Simulation summary

At the PBEsol on rescaled r2SCAN geometries level, a free-standing 3.1 nm thick (0001) film of Pd<sub>2</sub>Al<sub>3</sub> in P-3m1 (atomic layers: 30, termination: Al on Pd (both faces), unrelaxed first interlayer spacing: 1.02 Å, temperature: 300 K, current direction: [11-20]) (remark: not checked against measurements) shows a ballistic conductance per unit width G/W of 21.8 G₀/nm, a specific ballistic conductance G<sub>b</sub>/A of 0.546 ×10¹⁵ S/m², a conductance per unit cross section relative to bulk in the ballistic limit of 0.979 and an electrical conductivity normalized to the bulk value for the same constant relaxation time of 0.901.

According to RPBE on rescaled r2SCAN geometries, a free-standing 1.43 nm thick (112) film of Pt2Si in I4/mmm (7 atomic layers, 300 K, current along [11-1]) (remark: not checked against measurements) has a ballistic conductance per unit width G/W of 11.2 G₀/nm, a specific ballistic conductance G<sub>b</sub>/A of 0.602 ×10¹⁵ S/m², a conductance per unit cross section relative to bulk in the ballistic limit of 0.768 and an electrical conductivity normalized to the bulk value for the same constant relaxation time of 0.593.

At the PBEsol on rescaled r2SCAN geometries level, a free-standing 1.11 nm thick (001) film of nickel monosilicide (NiSi) in Pnma (16 atomic layers, Si termination top and bottom, bulk-truncated d<sub>12</sub>(Si–Ni) = 0.59 Å, ordered O adatoms (5.9 nm⁻²) on the top face only, 300 K, I ∥ [010]) (remark: not checked against measurements) shows a ballistic conductance per unit width G/W of 5.84 G₀/nm, a specific ballistic conductance G<sub>b</sub>/A of 0.407 ×10¹⁵ S/m², a conductance per unit cross section relative to bulk in the ballistic limit of 0.705, an electrical conductivity normalized to the bulk value for the same constant relaxation time of 0.593 and a G<sub>bal</sub>/G<sub>bal</sub>,clean along the same crystal direction of 0.770.

According to PBEsol on rescaled r2SCAN geometries, a free-standing 0.49 nm thick (111) film of Nb3Al in Pm-3n (7 atomic layers, both faces Al-terminated, 300 K, current along [10-1]) (remark: not checked against measurements; very sensitive to the Fermi level) has a ballistic conductance per unit width at E − E<sub>F</sub> = -0.2 eV of 3.95 G₀/nm, a ballistic conductance per unit width at E − E<sub>F</sub> = -0.1 eV of 4.22 G₀/nm, a ballistic conductance per unit width at E − E<sub>F</sub> = +0.1 eV of 2.21 G₀/nm and a ballistic conductance per unit width at E − E<sub>F</sub> = +0.2 eV of 2.63 G₀/nm.

At the r2SCAN level, a free-standing 0.48 nm thick (110) film of hafnium mononitride (HfN) in Fm-3m (conduction along [1-10] at 300 K, 3 atomic planes thick) (remark: not checked against measurements; magnetic here, unlike the bulk, perhaps spuriously) shows a ballistic conductance per unit width at E − E<sub>F</sub> = -0.2 eV of 5.95 G₀/nm, a ballistic conductance per unit width at E − E<sub>F</sub> = -0.1 eV of 5.94 G₀/nm, a ballistic conductance per unit width at E − E<sub>F</sub> = +0.1 eV of 4.97 G₀/nm and a ballistic conductance per unit width at E − E<sub>F</sub> = +0.2 eV of 4.88 G₀/nm.

At the RPBE on rescaled r2SCAN geometries level, a free-standing 1.09 nm thick (112) film of niobium monophosphide (NbP) in I4<sub>1</sub>md (10 atomic layers thick, different top and bottom surfaces, ordered adsorption of N (3.4 atoms/nm²) on the Nb-terminated top only, conduction along [11-1] at 300 K) (remark: not checked against measurements; functionals differ widely on its moments) shows a ballistic conductance per unit width G/W of 2.29 G₀/nm, a specific ballistic conductance G<sub>b</sub>/A of 0.162 ×10¹⁵ S/m², a conductance per unit cross section relative to bulk in the ballistic limit of 4.38, an electrical conductivity normalized to the bulk value for the same constant relaxation time of 2.29, a majority-spin fraction of the ballistic conductance of 48 % and a G<sub>bal</sub>/G<sub>bal</sub>,clean along the same crystal direction of 0.998.

At the RPBE on rescaled r2SCAN geometries level, a free-standing 1.13 nm thick (11-20) film of molybdenum monophosphide (MoP) in P-6m2 (thickness: 7 atomic layers, top-side adsorbate: ordered F at 5.6 atoms/nm², temperature: 300 K, transport direction: [0001]) (remark: not checked against measurements; functionals differ widely on its moments) shows a ballistic conductance per unit width at E − E<sub>F</sub> = -0.2 eV of 9.07 G₀/nm, a ballistic conductance per unit width at E − E<sub>F</sub> = -0.1 eV of 7.52 G₀/nm, a ballistic conductance per unit width at E − E<sub>F</sub> = +0.1 eV of 8.40 G₀/nm and a ballistic conductance per unit width at E − E<sub>F</sub> = +0.2 eV of 7.02 G₀/nm.

According to PBEsol on rescaled r2SCAN geometries, a free-standing 1.83 nm thick (100) film of Al2Sc in Fd-3m (19 atomic layers, both faces Al-terminated, 300 K, current along the less conductive in-plane <110> axis) (remark: not checked against measurements) has a ballistic conductance per unit width G/W of 8.66 G₀/nm, a specific ballistic conductance G<sub>b</sub>/A of 0.369 ×10¹⁵ S/m², a conductance per unit cross section relative to bulk in the ballistic limit of 0.677 and an electrical conductivity normalized to the bulk value for the same constant relaxation time of 0.473.

According to PBEsol on rescaled r2SCAN geometries, a free-standing 1.7 nm thick (010) film of hafnium disilicide (HfSi<sub>2</sub>) in Cmcm (atomic layers: 11, termination: Si on Hf (both faces), unrelaxed first interlayer spacing: 2.10 Å, temperature: 300 K, current direction: [100]) (remark: not checked against measurements) has a ballistic conductance per unit width G/W of 12.2 G₀/nm, a specific ballistic conductance G<sub>b</sub>/A of 0.557 ×10¹⁵ S/m², a conductance per unit cross section relative to bulk in the ballistic limit of 1.49 and an electrical conductivity normalized to the bulk value for the same constant relaxation time of 1.29.

At the RPBE on rescaled r2SCAN geometries level, a free-standing 1.12 nm thick (110) film of W in Im-3m (5 atomic layers, with 7 N atoms/nm² adsorbed in an ordered layer on the top face, 300 K, current along [001]) (remark: not checked against measurements) shows a ballistic conductance per unit width at E − E<sub>F</sub> = -0.2 eV of 12.0 G₀/nm, a ballistic conductance per unit width at E − E<sub>F</sub> = -0.1 eV of 12.3 G₀/nm, a ballistic conductance per unit width at E − E<sub>F</sub> = +0.1 eV of 10.6 G₀/nm and a ballistic conductance per unit width at E − E<sub>F</sub> = +0.2 eV of 10.8 G₀/nm.

According to PBEsol on rescaled r2SCAN geometries, a free-standing 3.9 nm thick (100) film of PtAl in P213 (32 atomic layers, both faces Al/Pt-terminated and cut 0.92 Å above the next Al/Pt layer, 300 K, current along the less conductive in-plane <100> axis) (remark: not checked against measurements) has a ballistic conductance per unit width at E − E<sub>F</sub> = -0.2 eV of 15.1 G₀/nm, a ballistic conductance per unit width at E − E<sub>F</sub> = -0.1 eV of 10.3 G₀/nm, a ballistic conductance per unit width at E − E<sub>F</sub> = +0.1 eV of 8.19 G₀/nm and a ballistic conductance per unit width at E − E<sub>F</sub> = +0.2 eV of 8.46 G₀/nm.

At the PBEsol + non-self-consistent spin-orbit coupling on rescaled r2SCAN geometries level, a free-standing 1.19 nm thick (10-10) film of Re in P63/mmc (10 atomic layers, both faces Re-terminated and cut 0.80 Å above the next layer, 300 K, current along [1-210]) (remark: not checked against measurements) shows a ballistic conductance per unit width at E − E<sub>F</sub> = -0.2 eV of 15.0 G₀/nm, a ballistic conductance per unit width at E − E<sub>F</sub> = -0.1 eV of 15.0 G₀/nm, a ballistic conductance per unit width at E − E<sub>F</sub> = +0.1 eV of 14.8 G₀/nm and a ballistic conductance per unit width at E − E<sub>F</sub> = +0.2 eV of 15.0 G₀/nm.

According to r2SCAN, a free-standing 0.83 nm thick (101) film of Al3Zr in I4/mmm (D023 structure, 17 atomic layers, both faces Al-terminated and cut 0.49 Å above the next Al layer, 300 K, current along [010]) (remark: not checked against measurements) has a ballistic conductance per unit width G/W of 3.92 G₀/nm, a specific ballistic conductance G<sub>b</sub>/A of 0.367 ×10¹⁵ S/m², a conductance per unit cross section relative to bulk in the ballistic limit of 0.843 and an electrical conductivity normalized to the bulk value for the same constant relaxation time of 0.401.

According to PBEsol on rescaled r2SCAN geometries, a free-standing 0.68 nm thick (112) film of NbAs in I41md (6 atomic layers, unlike faces with the top one Nb-terminated, with 3.2 O atoms/nm² adsorbed in an ordered layer on the top face, 300 K, current along [11-1]) (remark: not checked against measurements; functionals differ widely on its moments) has a ballistic conductance per unit width at E − E<sub>F</sub> = -0.2 eV of 1.27 G₀/nm, a ballistic conductance per unit width at E − E<sub>F</sub> = -0.1 eV of 2.43 G₀/nm, a ballistic conductance per unit width at E − E<sub>F</sub> = +0.1 eV of 2.13 G₀/nm and a ballistic conductance per unit width at E − E<sub>F</sub> = +0.2 eV of 2.12 G₀/nm.

At the PBEsol on rescaled r2SCAN geometries level, a free-standing 0.42 nm thick (110) film of AuAl2 in Fm-3m (2 atomic layers, 300 K, current along [001]) (remark: not checked against measurements) shows a ballistic conductance per unit width G/W of 3.70 G₀/nm, a specific ballistic conductance G<sub>b</sub>/A of 0.676 ×10¹⁵ S/m², a conductance per unit cross section relative to bulk in the ballistic limit of 0.911 and an electrical conductivity normalized to the bulk value for the same constant relaxation time of 0.766.

According to RPBE on rescaled r2SCAN geometries, a free-standing 3.06 nm thick (11-20) film of WC in P-6m2 (21 atomic layers, 300 K, current along [0001]) (remark: not checked against measurements; functionals differ widely on its moments) has a ballistic conductance per unit width at E − E<sub>F</sub> = -0.2 eV of 12.2 G₀/nm, a ballistic conductance per unit width at E − E<sub>F</sub> = -0.1 eV of 11.4 G₀/nm, a ballistic conductance per unit width at E − E<sub>F</sub> = +0.1 eV of 12.8 G₀/nm and a ballistic conductance per unit width at E − E<sub>F</sub> = +0.2 eV of 13.3 G₀/nm.

According to PBEsol on rescaled r2SCAN geometries, a free-standing 2.39 nm thick (110) film of ScAl in Pm-3m (10 atomic layers, 300 K, current along [001]) (remark: not checked against measurements) has a ballistic conductance per unit width G/W of 11.6 G₀/nm, a specific ballistic conductance G<sub>b</sub>/A of 0.380 ×10¹⁵ S/m², a conductance per unit cross section relative to bulk in the ballistic limit of 1.02 and an electrical conductivity normalized to the bulk value for the same constant relaxation time of 0.911.

At the RPBE on rescaled PBEsol geometries level, a free-standing 1.13 nm thick (111) film of platinum (Pt) in Fm-3m (thickness: 5 atomic layers, top-side adsorbate: ordered H at 7.5 atoms/nm², temperature: 300 K, transport direction: [1-21]) (remark: not checked against measurements) shows a ballistic conductance per unit width at E − E<sub>F</sub> = -0.2 eV of 23.8 G₀/nm, a ballistic conductance per unit width at E − E<sub>F</sub> = -0.1 eV of 25.6 G₀/nm, a ballistic conductance per unit width at E − E<sub>F</sub> = +0.1 eV of 19.2 G₀/nm and a ballistic conductance per unit width at E − E<sub>F</sub> = +0.2 eV of 17.1 G₀/nm.

According to RPBE on rescaled r2SCAN geometries, a free-standing 1.12 nm thick (101) film of copper dialuminide (CuAl<sub>2</sub>) in I4/mcm (18 atomic layers, Al termination top and bottom, bulk-truncated d<sub>12</sub>(Al–Cu) = 0.34 Å, ordered N adatoms (4.3 nm⁻²) on the top face only, 300 K, I ∥ [010]) (remark: not checked against measurements; partly reconstructed from the ideal cut) has a ballistic conductance per unit width G/W of 6.83 G₀/nm, a specific ballistic conductance G<sub>b</sub>/A of 0.462 ×10¹⁵ S/m², a conductance per unit cross section relative to bulk in the ballistic limit of 0.490 and an electrical conductivity normalized to the bulk value for the same constant relaxation time of 0.247.

At the r2SCAN level, a free-standing 1.13 nm thick (10-11) film of NbSi2 in P6222 (29 atomic layers, both faces Si-terminated and cut 0.67 Å above the next Si layer, 300 K, current along [11-2-3]) (remark: not checked against measurements; partly reconstructed from the ideal cut) shows a ballistic conductance per unit width G/W of 3.37 G₀/nm, a specific ballistic conductance G<sub>b</sub>/A of 0.230 ×10¹⁵ S/m², a conductance per unit cross section relative to bulk in the ballistic limit of 0.626 and an electrical conductivity normalized to the bulk value for the same constant relaxation time of 0.294.

At the RPBE on rescaled r2SCAN geometries level, a free-standing 1.27 nm thick (101) film of Os<sub>2</sub>Al<sub>3</sub> in I4/mmm ([010] transport at 300 K, 21-atomic-layer slab with two Al-terminated surfaces, each cleaved 0.59 Å above the underlying Al layer) (remark: not checked against measurements; functionals differ widely on its moments) shows a ballistic conductance per unit width at E − E<sub>F</sub> = -0.2 eV of 8.29 G₀/nm, a ballistic conductance per unit width at E − E<sub>F</sub> = -0.1 eV of 8.61 G₀/nm, a ballistic conductance per unit width at E − E<sub>F</sub> = +0.1 eV of 7.97 G₀/nm and a ballistic conductance per unit width at E − E<sub>F</sub> = +0.2 eV of 6.48 G₀/nm.

At the r2SCAN level, a free-standing 1.8 nm thick (10-10) film of Ni<sub>2</sub>Al<sub>3</sub> in P-3m1 (thickness 16 atomic layers, two Al-terminated surfaces, T = 300 K, I ∥ [0001]) (remark: not checked against measurements) shows a ballistic conductance per unit width at E − E<sub>F</sub> = -0.2 eV of 8.71 G₀/nm, a ballistic conductance per unit width at E − E<sub>F</sub> = -0.1 eV of 7.79 G₀/nm, a ballistic conductance per unit width at E − E<sub>F</sub> = +0.1 eV of 7.86 G₀/nm and a ballistic conductance per unit width at E − E<sub>F</sub> = +0.2 eV of 8.19 G₀/nm.

At the r2SCAN level, a free-standing 3.09 nm thick (010) film of titanium disilicide (TiSi<sub>2</sub>) in Fddd (a < b < c, 45 atomic layers thick, both surfaces Si-terminated, cut 0.72 Å above the next Ti plane, T = 300 K, transport along [100]) (remark: not checked against measurements) shows a ballistic conductance per unit width at E − E<sub>F</sub> = -0.2 eV of 26.4 G₀/nm, a ballistic conductance per unit width at E − E<sub>F</sub> = -0.1 eV of 25.8 G₀/nm, a ballistic conductance per unit width at E − E<sub>F</sub> = +0.1 eV of 21.6 G₀/nm and a ballistic conductance per unit width at E − E<sub>F</sub> = +0.2 eV of 19.5 G₀/nm.

According to r2SCAN, a free-standing 0.75 nm thick (101) film of ditungsten nitride (W<sub>2</sub>N) in I4<sub>1</sub>/amd (T = 300 K, J ∥ [1-1-1], thickness 12 atomic layers, W outermost on both faces, cuts 0.94 Å above the N/W layer beneath) (remark: not checked against measurements; magnetic here, unlike the bulk, perhaps spuriously; functionals differ widely on its moments; another spin state competes) has a ballistic conductance per unit width G/W of 4.28 G₀/nm, a specific ballistic conductance G<sub>b</sub>/A of 0.440 ×10¹⁵ S/m², a conductance per unit cross section relative to bulk in the ballistic limit of 0.539, an electrical conductivity normalized to the bulk value for the same constant relaxation time of 0.331 and a majority-spin fraction of the ballistic conductance of 49 %.

According to PBEsol on rescaled r2SCAN geometries, a free-standing 0.21 nm thick (110) film of OsSi in Pm-3m (1 atomic layer, 300 K, current along [1-10]) (remark: not checked against measurements) has a ballistic conductance per unit width G/W of 4.13 G₀/nm, a specific ballistic conductance G<sub>b</sub>/A of 1.54 ×10¹⁵ S/m², a conductance per unit cross section relative to bulk in the ballistic limit of 3.28, an electrical conductivity normalized to the bulk value for the same constant relaxation time of 2.87 and a majority-spin fraction of the ballistic conductance of 47 %.

According to PBEsol on rescaled r2SCAN geometries, a free-standing 2.08 nm thick (0001) film of Pt<sub>2</sub>Al<sub>3</sub> in P-3m1 (atomic layers: 20, termination: Al on Pt (both faces), unrelaxed first interlayer spacing: 0.97 Å, temperature: 300 K, current direction: [11-20]) (remark: not checked against measurements) has a ballistic conductance per unit width at E − E<sub>F</sub> = -0.2 eV of 13.9 G₀/nm, a ballistic conductance per unit width at E − E<sub>F</sub> = -0.1 eV of 13.3 G₀/nm, a ballistic conductance per unit width at E − E<sub>F</sub> = +0.1 eV of 11.8 G₀/nm and a ballistic conductance per unit width at E − E<sub>F</sub> = +0.2 eV of 11.2 G₀/nm.

At the PBEsol on rescaled r2SCAN geometries level, a free-standing 1.83 nm thick (112) film of titanium trialuminide (Al<sub>3</sub>Ti) in I4/mmm (D0₂₂ structure, 8 atomic layers, 300 K, current along [11-1]) (remark: not checked against measurements; functionals differ widely on its moments) shows a ballistic conductance per unit width at E − E<sub>F</sub> = -0.2 eV of 10.7 G₀/nm, a ballistic conductance per unit width at E − E<sub>F</sub> = -0.1 eV of 8.92 G₀/nm, a ballistic conductance per unit width at E − E<sub>F</sub> = +0.1 eV of 8.79 G₀/nm and a ballistic conductance per unit width at E − E<sub>F</sub> = +0.2 eV of 8.21 G₀/nm.

At the RPBE on rescaled r2SCAN geometries level, a free-standing 1.43 nm thick (001) film of Ru<sub>2</sub>Al<sub>3</sub> in I4/mmm (atomic layers: 10, termination: Al on Ru (both faces), unrelaxed first interlayer spacing: 1.26 Å, temperature: 300 K, current direction: [110]) (remark: not checked against measurements) shows a ballistic conductance per unit width G/W of 8.85 G₀/nm, a specific ballistic conductance G<sub>b</sub>/A of 0.474 ×10¹⁵ S/m², a conductance per unit cross section relative to bulk in the ballistic limit of 0.946 and an electrical conductivity normalized to the bulk value for the same constant relaxation time of 1.11.

According to PBEsol + non-self-consistent spin-orbit coupling on rescaled r2SCAN geometries, a free-standing 1.3 nm thick (0001) film of tantalum mononitride (TaN) in P-6m2 (9 atomic layers, Ta-terminated on both sides, ordered F adlayer of 6.7 atoms/nm² on the top surface, T = 300 K, transport along [11-20]) (remark: not checked against measurements; a slightly lower magnetic state may exist) has a ballistic conductance per unit width G/W of 4.62 G₀/nm, a specific ballistic conductance G<sub>b</sub>/A of 0.277 ×10¹⁵ S/m², a conductance per unit cross section relative to bulk in the ballistic limit of 14.6 and an electrical conductivity normalized to the bulk value for the same constant relaxation time of 13.5.

According to PBEsol on rescaled r2SCAN geometries, a free-standing 2.93 nm thick (100) film of titanium monosilicide (TiSi) in Pnma (atomic layers: 36, termination: Ti on Si (both faces), unrelaxed first interlayer spacing: 0.86 Å, temperature: 300 K, current direction: [010]) (remark: not checked against measurements) has a ballistic conductance per unit width at E − E<sub>F</sub> = -0.2 eV of 11.3 G₀/nm, a ballistic conductance per unit width at E − E<sub>F</sub> = -0.1 eV of 9.29 G₀/nm, a ballistic conductance per unit width at E − E<sub>F</sub> = +0.1 eV of 8.22 G₀/nm and a ballistic conductance per unit width at E − E<sub>F</sub> = +0.2 eV of 9.89 G₀/nm.

According to PBEsol + non-self-consistent spin-orbit coupling on rescaled r2SCAN geometries, a free-standing 5.05 nm thick (110) film of RhAl in Pm-3m (24 atomic layers, 300 K, current along [1-10]) (remark: not checked against measurements) has a ballistic conductance per unit width at E − E<sub>F</sub> = -0.2 eV of 22.4 G₀/nm, a ballistic conductance per unit width at E − E<sub>F</sub> = -0.1 eV of 22.8 G₀/nm, a ballistic conductance per unit width at E − E<sub>F</sub> = +0.1 eV of 26.8 G₀/nm and a ballistic conductance per unit width at E − E<sub>F</sub> = +0.2 eV of 31.5 G₀/nm.

According to PBEsol on rescaled r2SCAN geometries, a free-standing 1.03 nm thick (100) film of ditantalum silicide (Ta<sub>2</sub>Si) in I4/mcm (thickness 10 atomic layers, two Si-terminated surfaces, T = 300 K, I ∥ [010]) (remark: not checked against measurements) has a ballistic conductance per unit width at E − E<sub>F</sub> = -0.2 eV of 5.26 G₀/nm, a ballistic conductance per unit width at E − E<sub>F</sub> = -0.1 eV of 4.35 G₀/nm, a ballistic conductance per unit width at E − E<sub>F</sub> = +0.1 eV of 4.25 G₀/nm and a ballistic conductance per unit width at E − E<sub>F</sub> = +0.2 eV of 5.60 G₀/nm.